crystal  symmetry  system  method  remark  result
a-InGaO (In:Ga = 2:1)  -  O atom (bonded to 2 In and 1 Ga at 1.81 to 2.14 Å), pristine structure from quench run 2  r²SCAN  such values missed their lab check; a learned potential made the glass  ¹⁷O QCC (C_Q) 5.84 MHz; electric field gradient asymmetry parameter 0.57
Pca2_1 HfO₂ (011) slab in vacuum (8 cation layers)  -  c as the polar axis, uptake of 3 HCl per surface in a 37 Å² cell  PBEsol on r²SCAN+rVV10 geometries  not checked against measurements; includes the effect of the field from its faces' net charge; it may have no barrier to the lower form; rough, as the bare film leaves this phase; only metastable  ΔE_ads per HCl vs. the bare slab (exothermic if negative) -1.064 eV
the reaction Mo(Cp)* + H* → Mo* + CpH* on Mo/Si-terminated tetragonal MoSi2(110)  -  -  r²SCAN+rVV10//rev-vdW-DF2  the same calculation in rev-vdW-DF2 missed its lab check; the saddle has no imaginary mode on a rigid slab; the saddle is only one stage's, and another may be higher; DFT didn't follow the whole path  activation energy relative to the separately adsorbed reactants 2.44 eV
amorphous phase of In-Ga-Zn-O with 1:3:6 cation stoichiometry  -  Ga atom (bonded to 4 O; 3.96 Å from the defect) at an O vacancy holding one H (charge -1; as H on metal; the missing O was bonded to 1 Ga and 3 Zn; nearest metals Zn at 1.4 Å, Zn at 1.4 Å, Zn at 1.6 Å, Zn at 3.4 Å and Zn at 3.4 Å)  r²SCAN  such values missed their lab check; a learned potential made the glass; metals trap two of the electrons, and in HSE06 such forms are almost never as stable as charge +1  ⁷¹Ga C_Q -21.0 MHz; electric field gradient asymmetry parameter 0.39
clean (100) surface of MgO  -  surface Mg atom (bonded to 5 O, and to O of the adsorbate; 0.2 Å above the adsorbate-free surface's top heavy atom; one of 2 alike) beside intact adsorbed HCOOH, adsorbed at a surface density of 0.71 × 10¹⁴ per cm²  HSE06 ΔSCF on r²SCAN+rVV10 geometries  its calibration, in a metal, may not carry over; at best metastable, as a reacted form is lower  BE(Mg 2p3/2) relative to E_vac of the surface prior to adsorption (single-line experimental calibration) 53.67 eV
the gas-phase reaction Al(CH2CHCH2)(CH3)2 → AlH(CH3)2 + CH2CCH2  -  -  rev-vdW-DF2//PBE0-D3(BJ)  the same calculation in ωB97M-V missed its lab check  heat of reaction, ΔH, at 298 K 162.0 kJ mol⁻¹
bare Ge(100), with buckled dimers (p(2×2))  -  SiH4 adsorbed, 1.28 nm² cell  transition-state theory on HSE06-D3(BJ)//r²SCAN+rVV10  not checked against measurements  Arrhenius E_a for molecular desorption at 250 °C 0.39 eV; log10(k_des/s⁻¹) for molecular desorption at 150 °C 9.7; log10(k_des/s⁻¹) for molecular desorption at 250 °C 10.6; log10(k_des/s⁻¹) for molecular desorption at 350 °C 11.2; log10(k_des/s⁻¹) for molecular desorption at 450 °C 11.6
gas-phase dissociative ionization e⁻ + n-C3F7I → C2F5 + CF2I⁺ + 2 e⁻  -  parent molecule: heptafluoro-1-iodopropane  r²SCAN-D4//ωB97X-D3(BJ)  -  minimum energy thermochemically required for the reaction at 0 K 11.49 eV
the gas-phase abstraction IrH(CO)4 + H → Ir(CO)4 + H2  -  -  PW6B95-D3(BJ)//ωB97X-D3(BJ)  the same calculation in ωB97M-V missed its lab check on transition metals' reaction enthalpies; strong spin-orbit coupling is left out  reaction enthalpy ΔH_r (298 K) -137.4 kJ mol⁻¹
CH₂NH₂ adsorbed on the N-terminated (101̄1) surface of ε-TaN  -  -  r²SCAN+rVV10//rev-vdW-DF2  the same calculation in rev-vdW-DF2 missed its lab check  formation energy relative to CH₄(g), NH₃(g) and H₂(g) -0.64 eV
InGaZnO₄ with an amorphous structure  -  In atom (with a share of the trapped electrons; neighbours O at 2.14, 2.17, 2.19, 2.21 and 2.24 Å; nearest metal Ga at 2.74 Å; 4.63 Å from the defect) at interstitial H (charge -1; as a hydroxyl; nearest metals Ga at 2.5 Å, Ga at 2.7 Å, In at 2.8 Å, Ga at 3.2 Å and Zn at 3.2 Å)  r²SCAN  such values missed their lab check, which had only other elements; a learned potential made the glass; it may ionize in a larger cell; metals trap two of the electrons, and in HSE06 such forms are almost never as stable as charge +1; includes a lasting rearrangement of the glass  nuclear quadrupole interaction constant C_Q(¹¹⁵In) 165 MHz; electric field gradient asymmetry parameter 0.71
gaseous RhH2Cl  -  name: chlorodihydridorhodium  ωB97M-V//ωB97X-D3(BJ)  a species has a lower, rearranged form  Rh 4d component of the MO emptied upon vertical ionization 64 %; Cl 3p component of the MO emptied upon vertical ionization 35 %; root-mean-square radius of the orbital emptied on vertical ionisation 1.5 Å
gaseous TiH2  -  name: titanium dihydride  B2GP-PLYP-D3(BJ)//ωB97X-D3(BJ)  not checked against measurements; a ground state's spin is unsure  adiabatic electron affinity (AEA) 0.51 eV
beta-silicon nitride  No. 176  Siᵢ, charge -3, spin 1/2, about C3h symmetry, nucleus: Si with 4 N at 1.81 to 1.94 Å and 1 Si at 2.34 Å, 2.34 Å from the atom with the most spin, mean of 3 alike  HSE06  the isotropic part lacks core polarization  isotropic hyperfine interaction with the ²⁹Si nucleus 30.9 MHz; anisotropic HF interaction constant b for ²⁹Si (defined by A∥ = a + 2b) 1.65 MHz
amorphous phase of In-Ga-Zn-O with 1:2:1 cation stoichiometry  -  O atom (bonded to 3 Ga; 3.50 Å from the defect) at interstitial H (charge +1; as a hydroxyl; nearest metals Zn at 2.4 Å, Ga at 2.4 Å, In at 2.4 Å, Ga at 2.8 Å and In at 2.8 Å)  LAK on r²SCAN geometries  such values missed their lab check; a learned potential made the glass  ¹⁷O QCC (C_Q) 5.33 MHz
(0001)-oriented wurtzite-phase ZnO, surface-hydroxylated to 5.6 bridging OH groups/nm²  -  surface O atom (bonded to H and 2 Zn; donating an H bond to O; 0.2 Å above the adsorbate-free surface's top heavy atom; one of 2 alike) beside the adsorbed product of the step OH* + MeSO3H → O3SMe* + H2O, adsorbed at a surface density of 0.92 × 10¹⁴ per cm²  r²SCAN ΔSCF on r²SCAN+rVV10 geometries  its lab check passed, but had no case like this; the slab has an unscreened polarization field; the slab's own field lowers the top's lines by roughly 0.2 eV against the substrate's; the product may have lower forms  BE(O 1s) relative to E_vac of the surface prior to adsorption (single-line experimental calibration) 533.86 eV; E_B(O 1s) − E_B(substrate O 1s) 0.58 eV; initial-state component of the O 1s binding energy shift with respect to the substrate line -0.43 eV